Computed values

F-43m InSb(110) on P63/mmc BN(0001) by r2SCAN+rVV10 with HSE06 band edges => band offset VBM(InSb) − VBM(BN) 2.21 eV, band offset CBM(InSb) − CBM(BN) -3.09 eV